Simulation summary

At the r2SCAN ΔSCF level, a Ga atom (with a share of the trapped electrons; neighbours O at 1.84, 1.89 and 1.97 Å; nearest metal In at 2.71 Å; 2.24 Å from the defect) at an O vacancy holding one H (charge -1; as H on metal; the missing O was bonded to 2 In and 2 Ga; nearest metals Ga at 1.8 Å, Ga at 2.2 Å, In at 2.3 Å, In at 2.3 Å and Ga at 3.4 Å) in amorphous multicomponent oxide with In, Ga and Zn cations in a mole ratio of 4:1:1 (remark: not checked against measurements; a learned potential made the glass; the structure isn't a minimum in HSE06; it may ionize in a larger cell; metals trap two of the electrons, and in HSE06 such forms are almost never as stable as charge +1; without the cell's charged background, about 0.2 eV higher per unit of positive charge) shows a core-level Ga 2p binding-energy shift (relative to its element's mean in the defect-free film) of -0.02 eV.
At the HSE06 ΔSCF on r2SCAN geometries level, a Ga atom (neighbours O at 1.83, 1.84 and 1.84 Å; H at 1.68 Å; nearest metal Zn at 3.01 Å; 1.68 Å from the defect) at an O vacancy holding one H (charge -1; as H on metal; the missing O was bonded to 2 Ga and 1 Zn; nearest metals Zn at 1.6 Å, Ga at 1.8 Å, Zn at 3.0 Å, Ga at 3.2 Å and Zn at 3.3 Å) in non-crystalline Ga-Zn oxide of metal composition Ga:Zn = 1:2 (remark: not checked against measurements; a learned potential made the glass; metals trap two of the electrons, and in HSE06 such forms are almost never as stable as charge +1; without the cell's charged background, about 0.2 eV higher per unit of positive charge) shows a core-level Ga 2p binding-energy shift (relative to its element's mean in the defect-free film) of 0.74 eV.
At the HSE06 ΔSCF on r2SCAN geometries level, the nearest metal to an H on metal at an O vacancy holding two H (charge 0) in non-crystalline Ga-Zn oxide of metal composition Ga:Zn = 2:1 (remark: not checked against measurements; a learned potential made the glass) shows a core-level Ga 2p binding-energy shift (relative to its element's mean in the defect-free film, mean over 4 sites where that is Ga) of 0.15 eV, a core-level Ga 2p binding-energy shift (relative to its element's mean in the defect-free film, lowest of 4 sites where that is Ga) of 0.06 eV, a core-level Ga 2p binding-energy shift (relative to its element's mean in the defect-free film, highest of 4 sites where that is Ga) of 0.37 eV and a scatter (1σ) of the core-level Ga 2p binding-energy shift (over 4 sites where that is Ga) of 0.15 eV.
According to r2SCAN ΔSCF, the metal atom (of those within 4 Å) whose 1s level changes most at interstitial H (charge +1) in amorphous InGaZnO₄ (remark: not checked against measurements; a learned potential made the glass; without the cell's charged background, about 0.2 eV higher per unit of positive charge; some sites include a lasting rearrangement of the glass) has a core-level Ga 2p binding-energy shift (relative to its element's mean in the defect-free film, mean over 25 sites where that is Ga) of 0.29 eV, a core-level Ga 2p binding-energy shift (relative to its element's mean in the defect-free film, lowest of 25 sites where that is Ga) of -0.17 eV, a core-level Ga 2p binding-energy shift (relative to its element's mean in the defect-free film, highest of 25 sites where that is Ga) of 0.65 eV, a core-level Ga 2p binding-energy shift (relative to its element's mean in the defect-free film, mean over the 17 sites where it's bonded to 4 O) of 0.34 eV, a core-level Ga 2p binding-energy shift (relative to its element's mean in the defect-free film, mean over the 8 sites where it's bonded to 5 O) of 0.20 eV and a core-level In 3d binding-energy shift (relative to its element's mean in the defect-free film, mean over 11 sites where that is In) of 0.20 eV.
At the HSE06 ΔSCF on r2SCAN geometries level, a vacancy of As in zinc-blende GaAs (space group F-43m) (charge +3, atom: Ga with 3 As at 2.39 Å, 3.0 Å from the defect) (remark: such values missed their lab check, which had only other elements; one k-point can split like atoms by about 0.3 eV) shows a core-level Ga 2p binding-energy shift (relative to the perfect crystal) of 1.28 eV.
According to r2SCAN ΔSCF on HSE06 geometries, a Ga atom (bonded to 3 N at 1.87 to 1.90 Å; 2.2 Å from the defect's centre; 1.3 Å into the Al0.25Ga0.75N from the interface at the Ga face (0001) of Al0.25Ga0.75N) at an O vacancy (charge +2; 0.8 Å into the amorphous Al2O3 from the interface at the Ga face (0001) of Al0.25Ga0.75N) in a stack of Al₂O₃/Al₀.₂₅Ga₀.₇₅N(0001) interface (remark: atoms' shifts narrowly missed their lab check; one small model of the interface; the glass has partly ordered) has a core-level Ga 2p binding-energy shift (relative to the mean line inside the Al0.25Ga0.75N without the defect) of 1.56 eV.
According to HSE06 ΔSCF on r2SCAN geometries, a Ga atom (neighbours O at 1.77, 1.86 and 1.92 Å; H at 1.56 Å; nearest metal Ga at 2.94 Å; 1.56 Å from the defect) at an O vacancy holding two H (charge 0; as two H on metals; the missing O was bonded to 4 Ga; nearest metals Ga at 1.8 Å, Ga at 2.1 Å, Ga at 2.2 Å, Ga at 2.3 Å and Ga at 3.2 Å) in amorphous Ga₂O₃ (remark: not checked against measurements; a learned potential made the glass) has a core-level Ga 2p binding-energy shift (relative to its element's mean in the defect-free film) of -0.15 eV.
According to HSE06 ΔSCF, a Ga atom (bonded to 4 O at 1.84 to 1.90 Å; 2.0 Å into the amorphous InGaZnO4 from the interface) in a stack of amorphous InGaZnO₄ with an amorphous SiO₂ overlayer (remark: atoms' shifts narrowly missed their lab check; one small model of the interface) has a core-level Ga 2p binding-energy shift (relative to the mean line inside the amorphous InGaZnO4) of -0.20 eV.
According to LAK ΔSCF on r2SCAN geometries, a Ga atom (neighbours O at 1.80, 1.82 and 1.86 Å; H at 1.68 Å; nearest metal Zn at 2.88 Å; 1.68 Å from the defect) at an O vacancy holding one H (charge +1; as H on metal; the missing O was bonded to 1 In, 1 Ga and 2 Zn; nearest metals Zn at 1.9 Å, Ga at 1.9 Å, In at 2.2 Å, Zn at 2.4 Å and In at 3.4 Å) in amorphous multicomponent oxide with In, Ga and Zn cations in a mole ratio of 1:1:2 (remark: not checked against measurements; a learned potential made the glass; without the cell's charged background, about 0.2 eV higher per unit of positive charge) has a core-level Ga 2p binding-energy shift (relative to its element's mean in the defect-free film) of 0.03 eV.
According to HSE06 ΔSCF, a Ga atom (bonded to 4 O at 1.81 to 1.89 Å; 3.0 Å into the amorphous InGaZn4O7 from the interface) in a stack of amorphous InGaZn₄O₇ with an amorphous Al₂O₃ overlayer (remark: atoms' shifts narrowly missed their lab check; one small model of the interface) has a core-level Ga 2p binding-energy shift (relative to the mean line inside the amorphous InGaZn4O7) of -0.33 eV.
At the HSE06 ΔSCF on r2SCAN geometries level, a Ga atom (with a share of the trapped electrons; neighbours O at 1.84, 1.88 and 1.92 Å; nearest metal In at 2.65 Å; 4.57 Å from the defect) at interstitial H (charge -1; as a hydroxyl; nearest metals Ga at 2.4 Å, Zn at 2.5 Å, Zn at 2.5 Å, Zn at 2.7 Å and Ga at 2.7 Å) in amorphous multicomponent oxide with In, Ga and Zn cations in a mole ratio of 1:3:2 (remark: not checked against measurements; a learned potential made the glass; metals trap two of the electrons, and in HSE06 such forms are almost never as stable as charge +1; includes a lasting rearrangement of the glass; without the cell's charged background, about 0.2 eV higher per unit of positive charge) shows a core-level Ga 2p binding-energy shift (relative to its element's mean in the defect-free film) of -0.38 eV.
At the PBEsol ΔSCF on r2SCAN geometries level, a Ga–O defect pair (Ga_Al–Oᵢ) in sapphire (Al₂O₃) (charge 0, atom: Ga with 6 O at 1.87 to 2.11 Å, part of the defect) (remark: such values missed their lab check, which had only other elements) shows a core-level Ga 2p binding-energy shift (relative to Ga on Al's site at charge 0) of 0.14 eV.